First-principles data

Calculations on Nb4AlC2P (space group P-6m2) with SevenNet-0 (machine-learned potential) yield a formation energy per atom of -0.68 eV/atom.